M-phase (P21/c) Hf0.5Zr0.5O2 (110) film with 8 layers of metal ions and vacuum on both sides, alternating Hf/Zr layers, NH substituted for O at 1 site(s) per 38 Å² cell on each side / r²SCAN+rVV10 (remark: not checked against measurements; sensitive to the arrangement of H) / effective coordination number in cation layer 1 (counted from the face with the higher vacuum level) 5.3 / effective coordination number in cation layer 2 (counted from the face with the higher vacuum level) 6.5 / effective coordination number in cation layer 3 (counted from the face with the higher vacuum level) 6.7 / effective coordination number in cation layer 4 (counted from the face with the higher vacuum level) 6.7 / effective coordination number in cation layer 5 (counted from the face with the higher vacuum level) 6.7 / effective coordination number in cation layer 6 (counted from the face with the higher vacuum level) 6.7
M-phase (P21/c) HfO2 (011) film with 8 layers of metal ions and vacuum on both sides, -3% in-plane biaxial strain, unpassivated / r²SCAN+rVV10 (remark: not checked against measurements) / effective coordination number in cation layer 1 (counted from the surface, mean of both faces) 5.1 / effective coordination number in cation layer 2 (counted from the surface, mean of both faces) 6.1 / effective coordination number in cation layer 3 (counted from the surface, mean of both faces) 6.7 / effective coordination number in cation layer 4 (counted from the surface, mean of both faces) 6.7
polar o-phase (Pca21) ZrO2 (010) film with 8 layers of metal ions and vacuum on both sides, polar axis: c, in-plane lattice: relaxed, reference area: as cut, adsorbates: none / r²SCAN+rVV10 (remark: not checked against measurements) / effective coordination number in cation layer 1 (counted from the surface, mean of both faces) 5.4 / effective coordination number in cation layer 2 (counted from the surface, mean of both faces) 6.8 / effective coordination number in cation layer 3 (counted from the surface, mean of both faces) 6.8 / effective coordination number in cation layer 4 (counted from the surface, mean of both faces) 6.8
5-cation-layer free-standing (110) slab of α-PbO2-structured GeO2 (Pbcn), bare slab, Miller indices for a 4.3 × 5.3 × 4.8 Å cell / r²SCAN+rVV10 (remark: not checked against measurements) / effective coordination number in cation layer 1 (counted from the surface, mean of both faces) 5.4 / effective coordination number in cation layer 2 (counted from the surface, mean of both faces) 5.9 / effective coordination number in cation layer 3 (counted from the surface, mean of both faces) 6.0
theta-Al2O3 (001) slab model (space group C2/m, 6 cation layers, no substrate), indexed on a 11.8 × 2.9 × 5.6 Å cell, 2×1 cell, with 2 × (O replaced by 2 F) on each face per 34 Å² cell / r²SCAN+rVV10 (remark: not checked against measurements) / effective coordination number in cation layer 1 (counted from the surface, mean of both faces) 4.7 / effective coordination number in cation layer 2 (counted from the surface, mean of both faces) 4.9 / effective coordination number in cation layer 3 (counted from the surface, mean of both faces) 4.9
I41/amd TiO2 (anatase) as a freestanding (001) slab 6 cation layers thick, 2×2 supercell, 3 × (NH substituted for O) per 57 Å² cell on each surface / r²SCAN+rVV10 (remark: not checked against measurements) / effective coordination number in cation layer 1 (counted from the surface, mean of both faces) 4.6 / effective coordination number in cation layer 2 (counted from the surface, mean of both faces) 5.9 / effective coordination number in cation layer 3 (counted from the surface, mean of both faces) 6.0